Calculated properties

ωB97X-D3(BJ) run on gaseous Fe(CO)4(N2), name: tetracarbonyl(dinitrogen)iron finished: largest C-Fe-N angle = 180 degrees
ωB97M-V//ωB97X-D3(BJ) run on gas-phase RuCl₂(CO)₃ + SiCl₃ abstraction product complex before separation into RuCl(CO)₃ and SiCl₄, total electron spin 1/2 (remark: not checked against measurements) finished: enthalpy at 298 K relative to the separated reactants = -206.5 kJ/mol